First-principles data

crystal & system & theory & remark & result \\
\hline
the gas-phase reaction HfCl3(NH2) → HfCl2(NH2) + Cl & - & a collision-limit estimate on ωB97M-V//PBE0-D3(BJ) & not checked against measurements & log10 of an upper bound on the high-pressure rate constant in s⁻¹ (200 °C) -39.8; log10 of an upper bound on the high-pressure rate constant in s⁻¹ (300 °C) -30.0; log10 of an upper bound on the high-pressure rate constant in s⁻¹ (400 °C) -23.1 \\
gas-phase reaction SnBr3 → SnBr2 + Br & - & a collision-limit estimate on ωB97M(2)//PBE0-D3(BJ) & not checked against measurements & log10 of an upper bound on the high-pressure rate constant in s⁻¹ (200 °C) 1.2; log10 of an upper bound on the high-pressure rate constant in s⁻¹ (300 °C) 3.9; log10 of an upper bound on the high-pressure rate constant in s⁻¹ (400 °C) 5.7 \\
the gas-phase reaction TeHI → TeH + I & - & a collision-limit estimate on ωB97M(2)//PBE0-D3(BJ) & not checked against measurements; spin-orbit coupling is treated only roughly & log10 of an upper bound on the high-pressure rate constant in s⁻¹ (200 °C) -2.3; log10 of an upper bound on the high-pressure rate constant in s⁻¹ (300 °C) 0.7; log10 of an upper bound on the high-pressure rate constant in s⁻¹ (400 °C) 2.8 \\
gas-phase reaction [In(SiH3)3]2 → 2 In(SiH3)3 & - & a collision-limit estimate on ωB97M-V//PBE0-D3(BJ) & not checked against measurements & log10 of an upper bound on the high-pressure rate constant in s⁻¹ (200 °C) 11.4; log10 of an upper bound on the high-pressure rate constant in s⁻¹ (300 °C) 12.7 \\
the gas-phase reaction MoCl5(NCO) → MoCl5 + NCO & - & a collision-limit estimate on PBE0-D3(BJ) & not checked against measurements & log10 of an upper bound on the high-pressure rate constant in s⁻¹ (200 °C) 0.8; log10 of an upper bound on the high-pressure rate constant in s⁻¹ (300 °C) 4.0; log10 of an upper bound on the high-pressure rate constant in s⁻¹ (400 °C) 6.2 \\
gas-phase reaction SiF2Cl2 → SiF2Cl + Cl & - & a collision-limit estimate on CCSD(T)//PBE0-D3(BJ) & not checked against measurements & log10 of an upper bound on the high-pressure rate constant in s⁻¹ (200 °C) -35.2; log10 of an upper bound on the high-pressure rate constant in s⁻¹ (300 °C) -26.0; log10 of an upper bound on the high-pressure rate constant in s⁻¹ (400 °C) -19.6 \\
gas-phase reaction ZrCl3(NEt2) → ZrCl3 + NEt2 & - & a collision-limit estimate on ωB97M-V//PBE0-D3(BJ) & not checked against measurements & log10 of an upper bound on the high-pressure rate constant in s⁻¹ (200 °C) -21.8; log10 of an upper bound on the high-pressure rate constant in s⁻¹ (300 °C) -14.6; log10 of an upper bound on the high-pressure rate constant in s⁻¹ (400 °C) -9.6 \\
gas-phase reaction RhCl(cod) → Rh(cod) + Cl & cod: 1,5-cyclooctadiene & a collision-limit estimate on ωB97M-V//PBE0-D3(BJ) & not checked against measurements & log10 of an upper bound on the high-pressure rate constant in s⁻¹ (200 °C) -26.7; log10 of an upper bound on the high-pressure rate constant in s⁻¹ (300 °C) -19.1; log10 of an upper bound on the high-pressure rate constant in s⁻¹ (400 °C) -13.7 \\
gas-phase reaction [ZnFCl]2 → 2 ZnFCl & - & a collision-limit estimate on CCSD(T)//PBE0-D3(BJ) & not checked against measurements & log10 of an upper bound on the high-pressure rate constant in s⁻¹ (200 °C) 1.3; log10 of an upper bound on the high-pressure rate constant in s⁻¹ (300 °C) 4.2; log10 of an upper bound on the high-pressure rate constant in s⁻¹ (400 °C) 6.2 \\
gas-phase reaction PEtCl2 → PCl2 + Et & - & a collision-limit estimate on ωB97M(2)//PBE0-D3(BJ) & not checked against measurements & log10 of an upper bound on the high-pressure rate constant in s⁻¹ (200 °C) -12.4; log10 of an upper bound on the high-pressure rate constant in s⁻¹ (300 °C) -6.8; log10 of an upper bound on the high-pressure rate constant in s⁻¹ (400 °C) -2.9 \\
gas-phase reaction SnMe → Sn + Me & - & a collision-limit estimate on ωB97M(2)//PBE0-D3(BJ) & not checked against measurements; spin-orbit coupling is treated only roughly & log10 of an upper bound on the high-pressure rate constant in s⁻¹ (200 °C) -8.0; log10 of an upper bound on the high-pressure rate constant in s⁻¹ (300 °C) -3.9; log10 of an upper bound on the high-pressure rate constant in s⁻¹ (400 °C) -1.1 \\
gas-phase reaction Mo(NtBu)2(OH)2 → Mo(NtBu)2(OH) + OH & - & a collision-limit estimate on PBE0-D3(BJ) & not checked against measurements & log10 of an upper bound on the high-pressure rate constant in s⁻¹ (200 °C) -27.3; log10 of an upper bound on the high-pressure rate constant in s⁻¹ (300 °C) -19.2; log10 of an upper bound on the high-pressure rate constant in s⁻¹ (400 °C) -13.6 \\